Calculated properties

## GaAs(110) with adsorbed OH (one per top Ga) and H (one per top As), reaction O-H* + SiH3(NiPr2) → O-SiH3* + HNiPr2 (first ligand exchange), periodic surface cell, 1.35 nm²
r²SCAN+rVV10 results
ΔE_ZPE of the intrinsic activation barrier (adsorbed state → TS): -0.09 eV
ZPE(TS) − ZPE(separated reactants): -0.06 eV
ZPE correction to the adsorption energy of the unreacted adsorbed state: 0.03 eV
difference in zero-point energy between the separated products and the separated reactants (products minus reactants): 0.04 eV

## hydroxylated α-cristobalite SiO2(101) (single silanols, 4.9 OH/nm²), band of the Si-O stretch of OH bonded to Al and Si (one mode per cell) at the reacting site before the step Al-O-H* + HfCl4 → Al-O-HfCl3* + HCl (earlier: AlMe3 monomer binds at O-H and loses Me as CH4, then H2O replaces the grafted group's Me with OH, releasing CH4 (twice)), supercell cross-section 1.6 nm²
DFT-PBEsol results
remark: not checked against measurements; less sure, as it couples to atoms that were held
I_IR per cell (E ⊥ surface): 13 km/mol

## HCOOH* → CHOH* + O* on Ru(0001) already carrying 5.9 × 10¹⁴ Cl adatoms/cm², cell cross-section 1.02 nm^2
optB88-vdW//rev-vdW-DF2 results
remark: the same calculation in rev-vdW-DF2 missed its lab check on clean surfaces' barriers; any barrier to entering the layer is left out
saddle-point energy with respect to the gaseous reactant: 0.18 eV

## O_i near the a-HfO2/a-In3GaZn2O8 interface, 1.4 Å into amorphous HfO2 from interface 2, bonded to 2 Hf + 1 O at charge 0 and to 2 Hf + 1 Zn at charge -2
DFT-HSE06 results
remark: one site in one model; the defect moves or rebonds away from this site; not converged with the cell's size; this method missed its lab check
Fermi level above the amorphous In3GaZn2O8 VBM at which charge states 0 and -2 have equal formation energy: 1.89 eV
(0/-2) charge transition level below the CBM of amorphous In3GaZn2O8: 0.37 eV
Fermi level above the amorphous HfO2 VBM at which charge states 0 and -2 have equal formation energy: 1.84 eV
(0/-2) charge transition level below the CBM of amorphous HfO2: 3.71 eV

## gaseous Ir(hfac)(C2H4)2, name: bis(ethylene)(hexafluoroacetylacetonato)iridium
binary-encounter-Bethe (BEB) theory on G0W0 levels//ωB97X-D3(BJ) results
remark: not checked against measurements
Maxwellian-averaged ionization rate coefficient at an electron temperature of 2 eV: 1.1e-15 m³/s
Maxwellian-averaged ionization rate coefficient at an electron temperature of 3 eV: 7.5e-15 m³/s
Maxwellian-averaged ionization rate coefficient at an electron temperature of 5 eV: 4.5e-14 m³/s
Maxwellian-averaged ionization rate coefficient at an electron temperature of 10 eV: 2.3e-13 m³/s

## luzonite Ga3AlAs4 (P-43m), F on As's site, an ordered alloy
r²SCAN with HSE06 band edges results
remark: a charge may not be stable
minimum stable charge state: -2 e

## rock salt ZnO with Mn on 8.33% of the cation sites, stress-free, one quasi-random Zn44Mn4O48 cell
DFT (LDA) results
remark: not checked against measurements
unit-cell parameter a: 4.224 angstrom

## monoclinic HfO2, Lu–Cu defect pair (Lu_Hf–Cu_i), charge +1, spin 1/2, about C1 symmetry, nucleus: Cu with 4 O at 1.90 to 1.92 Å and 2 Hf at 2.55 Å, part of the defect and with the most spin
DFT-HSE06 results
remark: transition-metal guests' couplings missed their lab check; the orbital term is left out, and may be large
anisotropic part (A∥ − A_iso)/2 of the ⁶³Cu hyperfine interaction: -256 MHz

## hexagonal wurtzite Al0.67Sc0.33N(0001) slab between the Ti-terminated (111) surfaces of two TiN electrodes shorted together, 8 cation planes thick, ordered alloy with zigzag chains of the rarer cation, rock-salt TiN strained to fit the film, abrupt single-domain model, polarized from bottom to top, with one N vacancy in the layer of cation plane 2 from the bottom, one per 55 Å², neutral cell
PBEsol on r²SCAN+rVV10 geometries results
remark: not checked against measurements; the electrode is strained by up to 5.6%
E_f(vacancy) (vs. N2 at 0 K, uncorrected): 4.47 eV

## HfZrO4 (Pc), Hf-site Sb (Sb_Hf), spin magnetic moments of 0 and 1 μB in charge states +1 and 0, respectively
DFT-HSE06 results
remark: one charge is never the lowest (negative U)
configuration coordinate displacement ΔQ for the +1/0 transition: 2.78 amu^½ Å
largest shift in atomic position between the relaxed +1 and 0 charge states: 0.32 angstrom

## monoclinic ZrO2 (P21/c), Ta on Zr's site next to Y on Zr's site, charge -1, spin 1/2, about C1 symmetry, nucleus: Zr with 7 O at 2.01 to 2.31 Å, 3.93 Å from the atom with the most spin
r²SCAN on HSE06 geometries results
remark: hardly checked against measurements for such a metal; the isotropic part lacks core polarization; in a test radical the isotropic part was over 25% off the all-electron value
anisotropic component (A∥ − A_iso)/2 of the ⁹¹Zr hyperfine tensor: 1.22 MHz

## adsorbed SiH3Cl on Si-terminated TaSi2(10-12) carrying 6.5 pre-adsorbed I per nm², cell cross-section 1.53 nm^2
rev-vdW-DF2 results
remark: the surface itself rearranges; an adsorbed state may be short-lived
net QTAIM charge on the adsorbate: -0.02 e
work-function difference between the surface with and without the adsorbate: -0.01 eV
wavenumber of the stiffest harmonic adsorbate mode: 2199 cm⁻¹

## silicon-germanium bond oxidation by an aqueous etchant of H2O2 plus HF in the Si(GeH3)2(OH)-GeH3 cluster used to model SiGe, multi-step oxidation pathway, 3 extra explicit waters, 1 mol L⁻¹ pre-associated etchant
PBE0-D3(BJ)/SMD//B3LYP-D4 results
remark: this method missed its lab check
Gibbs free energy of the reactant complex relative to the separated reactants at 25 °C: 14.1 kJ mol⁻¹
G_rel of the 1st TS (Si–O formation with 2-fold H transfer, 25 °C, separated reactants as reference): 82.5 kJ mol⁻¹
Gibbs energy of the addition intermediate at 25 °C measured from the isolated reactants: 47.5 kJ mol⁻¹
relative Gibbs energy of the post-reaction complex (25 °C, separated reactants as zero): -421.2 kJ mol⁻¹

## tetragonal GeO2, Ge-site Ag (Ag_Ge), charge -1, spin 1, about D2h symmetry, nucleus: Ge with 6 O at 1.82 to 1.93 Å, 2.91 Å from the atom with the most spin, mean of 2 alike
PBEsol on HSE06 geometries results
remark: the isotropic part lacks core polarization
⁷³Ge isotropic HF parameter a: 4.21 MHz
⁷³Ge dipolar hyperfine constant T (A∥ = a_iso + 2T): -0.13 MHz

## amorphous In-Ga oxide (In:Ga = 2:1), O atom (bonded to 3 In and 1 Ga; 3.72 Å from the defect) at interstitial H (charge +1; as a hydroxyl; nearest metals In at 2.3 Å, In at 2.6 Å, In at 2.7 Å, In at 2.7 Å and Ga at 3.0 Å)
HSE06 on r²SCAN geometries results
remark: such values missed their lab check; a learned potential made the glass; the sign means little, as η is near 1
oxygen-17 quadrupolar coupling C_Q: 3.20 MHz

## clean Ge(001)-2×1, reaction AsH2C(CH3)3(g) → AsHC(CH3)3* + H* (dissociative adsorption; AsHC(CH3)3 goes to the Ge atom and H to the Sn atom) at the two atoms of one dimer (bare Ge and bare Sn), 2.56 nm² cell
transition-state theory on HSE06-D3(BJ)//r²SCAN+rVV10 results
remark: r2SCAN+rVV10 missed its lab check on barriers
log10 k_ads→TS (k in s⁻¹) at 300 °C: 3.9
log10 k_ads→TS (k in s⁻¹) at 400 °C: 5.2
log10 k_ads→TS (k in s⁻¹) at 500 °C: 6.2

## surface reaction CH3CC* → CH2CC* + H* over η2-CuAl(001) (Al/Cu termination, b < c < a setting)
harmonic transition-state theory on r²SCAN+rVV10//rev-vdW-DF2 results
remark: the same calculation in rev-vdW-DF2 missed its lab check on barriers
decadic logarithm of the forward rate coefficient in s⁻¹ at 200 °C: -1.7
decadic logarithm of the forward rate coefficient in s⁻¹ at 300 °C: 0.5
decadic logarithm of the forward rate coefficient in s⁻¹ at 400 °C: 2.1
log10 of the reverse reaction rate per site in s⁻¹ at unit coverages and 300 °C: 2.1

## H adatom on a freestanding WSi2N4 monolayer
r²SCAN+rVV10 results
lowest-energy charge state for a mid-gap Fermi level: -1 e

## Si interstitial in a-Ni50Ta50, geometry-optimized from the largest cavities, site average
DFT-r2SCAN results
remark: a learned potential made the glass
Bader charge of Si at rest: -0.57 e
Bader volume of Si at its equilibrium site: 14.4 Å3
local moment on the Si atom at its resting site: 0 μ_B
minimum interatomic distance to Si at its resting site: 2.25 angstrom

## 4H-SiC, Ga–O defect pair (Ga_Si–O_i), 4H polytype, charge 0, spin 1/2, on the quasi-cubic site of Si, about Cs symmetry, nucleus: C with 3 Si at 1.86 to 1.88 Å and 1 Ga at 1.96 Å, 3.11 Å from the atom with the most spin
r²SCAN on HSE06 geometries results
remark: in a test radical the isotropic part was over 25% off the all-electron value
carbon-13 contact hyperfine coupling: 31.4 MHz
dipolar part of the ¹³C hyperfine interaction, (A∥ − A_iso)/2: 5.13 MHz

## TaC (Fm-3m), isolated [100] nanowire with a diameter of 1.01 nm, made, 32 atoms per unit cell, composition Ta16C16
DFT-r2SCAN results
remark: not checked against measurements
per-atom excess energy E_exc vs. bulk (0 K): 0.587 eV atom⁻¹
effective surface energy γ_eff at 0 K (excess energy per nominal area): 2.13 J m-2

## a-InGaZnO (In:Ga:Zn = 3:1:1), In atom (bonded to 5 O at 2.02 to 2.31 Å), pristine, quenched model 7
LAK on r²SCAN geometries results
remark: such values missed their lab check, which had only other elements; a learned potential made the glass
C_Q(¹¹⁵In): 248 MHz

## reaction of WHF5 with H2 to form WH2F4 and HF in the gas phase
ωB97X-D3(BJ) results
length of the reacting W–F bond in the first reactant: 1.84 angstrom
Mayer bond order of the reacting W-F bond in the first reactant: 1.08
Hirshfeld charge of W in the first reactant: 0.91 e
r_H–H (reacting bond, reactant 2): 0.76 angstrom
MBO of the reacting H–H bond in reactant 2: 1.00

## interstitial H near the interfaces of the Hf0.5Zr0.5O2/SiO2 stack on Si(001), 1.7 Å into the amorphous SiO2 from interface 2, the first interface of SiO2 with Hf0.5Zr0.5O2, bonded to 1 O at charge +1, bonded to 2 Hf at charge -1, Fermi level at the VBM of Si, against H2 molecules
HISS results
remark: one site in one model; its depth differs with its charge; not checked against measurements
defect formation energy in charge state -1: 0.94 eV